r²SCAN run on titanium disilicide in Fddd, No. 70, isolated 1.24 nm thick (111) slab, a<b<c axis convention, 20 atomic layers, both sides ending in Si with the cut 0.28 Å above the next Si layer, ordered layer of adsorbed Cl (4.4 atoms/nm²) on the top surface (remark: not checked against measurements; for the clean film: partly reconstructed from the ideal cut) finished: adsorption energy per Cl atom (against ½ Cl2, negative if bound, without zero-point energy) = -2.00 eV
RPBE on rescaled r2SCAN geometries run on Ru in P63/mmc, free-standing 1.17 nm thick (10-10) film, 10 atomic layers, both faces Ru-terminated and cut 0.78 Å above the next layer, with 8.7 Cl atoms/nm² adsorbed in an ordered layer on the top face (remark: not checked against measurements; the adsorbed atoms are so close that they probably repel and overlap) finished: adsorption energy per Cl atom (against ½ Cl2, negative if bound, without zero-point energy) = -1.29 eV